First-principles data

Within PBEsol, polar orthorhombic (Pca21) Hf0.5Zr0.5O2 with Al on 6.25% of the cation sites and Ta on 6.25% of the cation sites ((001) film, 0% biaxial strain, Hf14Zr14Al2Ta2O64 SQS cell, homogeneous polarization switching via Pbcm with O crossing the cation planes) (remark: the same calculation in r2SCAN+rVV10 missed its lab check; real films switch at far lower fields) is found to have an intrinsic coercive field from max. dE/dP along the path, forward switching of 15.4 MV/cm and an Ec,int from the path's maximum slope, backward direction of 15.8 MV/cm.

Within r2SCAN ΔSCF on r2SCAN+rVV10 geometries, an O atom (in CO; bonded to C) of the adsorbed product of the step CoCp(CO)2 → Co(C5H5)(CO)* + CO* on bare Cu(110) (coverage 0.93 per nm²) (remark: not checked against measurements; the product may have lower forms) is found to have a ΔEB(O 1s) + Φ(adsorbate-free surface), relative to gaseous (C5H5)Co(CO)2, O bonded to C of -1.65 eV, an initial-state part of the O 1s shift (relative to O bonded to C in gaseous CoCp(CO)2, after adding the adsorbate-free surface's work function) of 1.25 eV and a final-state (screening) part of the O 1s shift (relative to O bonded to C in gaseous CoCp(CO)2, after adding the adsorbate-free surface's work function) of -2.90 eV.

Within PW6B95-D3(BJ)//ωB97X-D3(BJ), the gas-phase abstraction TaH3Cp2 + Br → TaH2Cp2 + HBr (remark: the same calculation in ωB97M-V missed its lab check on transition metals' reaction enthalpies; strong spin-orbit coupling is left out) is found to have an enthalpy change from reactants to products at 298 K of -98.5 kJ mol⁻¹.

Within B3LYP-D4/C-PCM, the fourth transition state in the aqueous cleavage of the Si-O bond of SiF3-OZr(OH)3 (a cluster model of a silicate of Zr) by HF with H3O⁺ (3 further explicit waters, etchant at 1 mol/L, its parts already together, associative path; at this point: Si-O breaks and H transfer) is found to have a distance between the central Si and the leaving O of 2.697 Å and an imag. freq. (abs. value) of 70 cm⁻¹.

CH3OH adsorbed on the Al/Cu-terminated (001) surface of η2-CuAl, indexed with b < c < a was studied in detailed balance with unit sticking on optB88-vdW//rev-vdW-DF2 (remark: the same calculation in rev-vdW-DF2 missed its lab check on binding energies), where its lg(k_des/s⁻¹) at T = 200 °C equals 5.9, its lg(k_des/s⁻¹) at T = 300 °C equals 7.6 and its lg(k_des/s⁻¹) at T = 400 °C equals 8.8.

Within transition-state theory on HSE06-D3(BJ)//r2SCAN+rVV10 with a CCSD(T) cluster correction, the etch step (*O)SiF3 + HCl(g) + H2O(g) → *OH + H2O(g) + SiClF3(g) (HCl breaking the last Si-O back bond, with H2O as the proton's relay; once the site has reacted with 1 HF) on α-quartz SiO2(0001) with a geminal silanol density of 9.7 nm⁻² (computational cell spanning 1.44 nm² in the surface plane) (remark: r2SCAN+rVV10 missed its lab check on barriers; a proton is already shared or passed in the adsorbed state; the products lie above the transition state) is found to have a log₁₀ of the surface reaction rate constant k (s⁻¹) from the adsorbed state at 25 °C of -13.2 and a log₁₀ of the surface reaction rate constant k (s⁻¹) from the adsorbed state at 250 °C of -2.5.

complex of Sn_W and a nearby H adatom in unsupported monolayer 2H-WSe2 was studied in dielectric-dependent range-separated hybrid r2SCAN, where its most positive thermodynamically stable charge equals 1 e and its lower limit of the stable charge-state range equals -1 e.

Within HSE06 on r2SCAN geometries, an O atom (bonded to 3 In and 1 Zn at 2.07 to 2.30 Å) in amorphous indium zinc oxide with an atomic In:Zn ratio of 1:1 (no defects, quench #5) (remark: such values missed their lab check; a learned potential made the glass) is found to have an electric quadrupole coupling constant C_Q of the O-17 nucleus of 3.71 MHz.